Crystal  Space group  Case  Functional  Calculated direct gap Eg,dir [eV]  experiment
CsScI4  Cmmm  -  PBE0  3.288  -
CHfSiO6  P1  +3% biaxial strain in the (100) plane  PBE  4.671  -
InGaO3  R3c  -  PBE0  4.173  InGaO3 (β-Ga2O3 type, C2/m): band gap = 3.3 eV (approximate)
B3 silver chloride  -  +3% [110] uniaxial strain  HSE06@PBE  2.703  unstrained AgCl (Fm-3m): smallest direct gap = 5.15 eV